Simulation summary

compound & space group & case & method & remark & result \\
\hline
orthorhombic NaNCO & Cmcm, #63 & - & r2SCAN+rVV10 & - & volume 14 Å^3/atom \\
Mg2ZnAl & P1 & - & r2SCAN-L & doubtful: it includes the strain energy of another functional's geometry & energy relative to the Amm2 ordering -1.292 meV atom⁻¹ \\
tetragonal YNbGe & I4/mmm, #139 & - & SCAN & - & average DOS within approximately ±0.2 eV of the Fermi level 1.013 states/eV per atom \\
LaCuAg3Si2 & Amm2 & - & PBEsol & - & enthalpy of formation -0.3 eV per atom \\
trigonal MgSnBr6 & P312, #149 & - & PBEsol+D3(BJ) & without LO-TO splitting & highest Γ-point phonon frequency 235 1/cm \\
rhombohedral LaFCl2 & R3m, #160 & under 2 GPa pressure & rev-vdW-DF2 & - & volume 22 Å^3/atom \\
orthorhombic MoOs3 & Pmmn, #59 & - & r2SCAN+rVV10 & - & computed VBM–CBM gap 0.0 eV \\
monoclinic LiLu2NbO6 & P2_1/c, #14 & +1.6% biaxial strain parallel to (010), zero out-of-plane strain & r2SCAN & - & electron effective mass m* 1.44 mₑ \\
monoclinic Co7Ga3 & C2/m, #12 & - & GAM & - & net magnetization 0.9 μB per atom \\
tetragonal AgZnAsO4 & I-4, #82 & - & PBEsol & - & electron effective mass m* 0.33 mₑ \\
tetragonal Sr2Pd4As3 & I-4m2, #119 & - & PBEsol & - & average DOS within approximately ±0.2 eV of the Fermi level 0.463 states/eV per atom \\
tetragonal Y2NiZn & P4/mmm, #123 & - & r2SCAN & - & C13 51.00 GPa; C33 116.3 GPa; C44 32.69 GPa; Hill-averaged Poisson ratio 0.293; vL (polycrystal) 4.537 km/s; vt (polycrystal) 2.456 km/s \\
monoclinic Pt3CoCu6Al2 & Cm, #8 & - & PBEsol & - & average DOS within approximately ±0.4 eV of the Fermi level 0.510 states/eV per atom; spin polarisation in the vicinity of the Fermi level -42.18 %; maximum local spin moment 1.431 μB \\
orthorhombic Ag2SiTe3 & Imm2, #44 & +1.5% [100] uniaxial strain, lateral dimensions fixed & HSE06 & - & computed VBM–CBM gap 0.0 eV \\
trigonal PbMg7S6Se2 & P3m1, #156 & - & optB88-vdW & - & direction-averaged hole mass mh (harmonic mean) 4.342 mₑ \\
cubic GeTiO3 & - & - & PBEsol & - & G_VRH 88.36 GPa; Young's modulus E in the Hill approximation 230.8 GPa; C11 347.6 GPa; C12 123.3 GPa; C44 75.27 GPa \\
Ti6In2C & Fm-3m & - & PBEsol & - & net magnetization 0.2 μB per atom \\
tetragonal Cs2Ca2AsSb & P4mm, #99 & - & r2SCAN & - & enthalpy of formation -1.0 eV per atom \\
orthorhombic Ba3Ge4 & Cmmm, #65 & -1% isotropic strain within the (001) plane & PET-MAD-S 1.6 (machine-learned potential) & - & strain energy per atom 1.259 meV atom⁻¹; mean in-plane stress σ∥ (positive = tensile) -0.637 GPa \\
Rh5GaP & P4/mmm & - & r2SCAN+rVV10 & - & volume 14 Å^3/atom \\
triclinic CdHgZn2Te2Se2 & P1, #1 & constrained to the MgHgZn2Te2Se2 lattice & HSE06 & - & mean NN distance 2.562 angstrom; average distance from the Cd site to its 4 nearest neighbors 2.730 angstrom \\
orthorhombic La2NiSb & Pnma, #62 & +2% [001] uniaxial strain, lateral dimensions fixed & r2SCAN & - & computed VBM–CBM gap 0.0 eV \\
monoclinic Ba2Zn2In & C2/c, #15 & - & r2SCAN & - & computed VBM–CBM gap 0.0 eV \\
tetragonal Ru3CoAl4 & I4/mmm, #139 & +1.5% isotropic strain within the (110) plane & PBEsol & - & average DOS within approximately ±0.2 eV of the Fermi level 0.683 states/eV per atom; strain energy per atom 6.201 meV atom⁻¹; mean in-plane stress σ∥ (positive = tensile) 5.229 GPa \\
monoclinic Ta5Ni & C2/m, #12 & - & WC & doubtful: it includes the strain energy of another functional's geometry & energy per atom referenced to the P4/mmm structure 3.80 meV atom⁻¹ \\
orthorhombic Hf3V2In3 & Immm, #71 & - & PBEsol & - & bulk elastic modulus 123 GPa \\
Mn3Co3Ni4 & P3m1 & - & MACE-MPA-0 (machine-learned potential) & - & bulk elastic modulus 177 GPa \\
rhombohedral InGa4Al2As7 & R3m, #160 & - & PBEsol & - & enthalpy of formation -0.3 eV per atom \\
cubic Mn4Co8SnPb3 & Pm-3m, #221 & +1.6% [001] uniaxial strain, lateral dimensions fixed & r2SCAN & - & net magnetization 1.3 μB per atom \\
EuSe2 & I4/mmm & - & PBEsol & - & enthalpy of formation -1.5 eV per atom \\
Fe3IrN & Pm-3m & - & PBEsol & - & net magnetization 1.4 μB per atom \\
rhombohedral Ti4C3Sb & R-3m, #166 & - & r2SCAN & - & average DOS within approximately ±0.2 eV of the Fermi level 0.655 states/eV per atom \\